crystal & space group & case & method & remark & ionization potential (IP) [eV] \\
\hline
KTlSe2 & I4/mcm & (100) surface, 12.0 Å film & DFT (PBEsol) & - & 5.63 \\
Cd$_{2}$MgSTe$_{2}$(11$\bar{2}$0) surface & P3m1 & thickness t = 8.8 Å & DFT-LDA & - & 5.83 \\
PdRb$_{2}$H$_{4}$(100) surface & P4$_{2}$/mnm & thickness t = 5.8 Å & HISS & - & 5.57 \\
Li2PbO3 & - & (010) film, about 14 Å thick, with Sn for the outermost Pb & hybrid DFT (HSE06) & - & 6.85 \\
scheelite-type MoCaO$_{4}$(001) surface & - & thickness t = 11.3 Å & LAK & - & 7.75 \\
SnGe$_{2}$Se$_{2}$Te(110) surface & Cmc2$_{1}$ & thickness t = 17.1 Å & HSEsol & - & 4.71 \\
PtFeTi$_{2}$Sb$_{2}$(110) surface & I$\bar{4}$2d & thickness t = 6.4 Å & HISS & - & 4.79 \\
BeCd2SeTe2 & I-4m2 & (100) surface, 4.2 Å film & MS0 & - & 5.25 \\
AlInSe$_{2}$(010) surface & P$\bar{1}$ & thickness t = 15.1 Å & TM & - & 5.03 \\
Tl4ZrTe4 & C2/m & (110) surface, 16.2 Å film & r2SCAN+rVV10 & - & 4.67 \\
Pb$_{2}$K$_{2}$Ge$_{2}$O$_{7}$(10$\bar{1}$0) surface & P$\bar{3}$ & thickness t = 15.0 Å & DFT (r2SCAN) & - & 4.97 \\
NaGaO2 & - & (010) film, about 7 Å thick, with Ag for the outermost Na & hybrid DFT (HSE06) & - & 6.87 \\
Sr$_{2}$Si(110) surface & Pnma & thickness t = 4.3 Å & DFT (PBEsol) & - & 2.29 \\
GaBr$_{2}$ & - & (001) surface slab, around 10 angstroms thick, outermost bromine swapped out for chlorine & HSEsol & - & 7.51 \\
GaHg$_{2}$CsSe$_{4}$ & - & (001) surface slab, ≈9-Å-thick layer with the outermost Hg substituted by Cu, indices in the ordered crystal's lattice basis & DFT (PBEsol) & - & 5.56 \\
Zr2Se3Te & Cm & sheet, 2 layers & TASK & doubtful & 5.27 \\
CoI$_{2}$O$_{6}$(001) surface & P2$_{1}$ & thickness t = 9.3 Å & HSE12 & - & 7.26 \\
SrI$_{2}$(010) surface & Pbca & thickness t = 7.6 Å & PBEsol+D3(BJ) & - & 6.30 \\
HgCaO$_{2}$(11$\bar{2}$0) surface & R$\bar{3}$m & thickness t = 7.1 Å & r2SCAN+SOC & - & 5.17 \\
Hg$_{2}$CdSeO$_{6}$(001) surface & P$\bar{1}$ & thickness t = 13.9 Å & HSEsol & - & 8.41 \\
Lu2Ge2O7 & C2/m & (110) surface, 16.1 Å film & HLE16 & - & 8.28 \\
6H-PbI$_{2}$ & P3m1 & 2D sheet, thickness of 2 layers & PBE0@PBE & - & 7.16 \\
Mg$_{3}$N$_{2}$(10$\bar{1}$0) surface & P6$_{3}$/mmc & thickness t = 9.0 Å & DFT-LDA & - & 3.66 \\
scheelite-type BaMoO4 & I41/a & (001) surface, 12.6 Å film & DFT (r2SCAN) & - & 7.14 \\